Computed values

WAs2 (space group C2/m) | r²SCAN | Vzz(W): -14.6 ×10²¹ V/m² | EFG asymmetry (W): 0.92
Ga2I6InTl3 (space group C2/m) | r2SCAN+rVV10 | Vzz(In): 1.30 ×10²¹ V/m² | EFG asymmetry (In): 0.21 | magnitude of the In quadrupole coupling constant: 24.3 MHz | highest NQR transition frequency for In: 4.04 MHz | Vzz(Ga): -0.47 ×10²¹ V/m² | EFG asymmetry (Ga): 0.67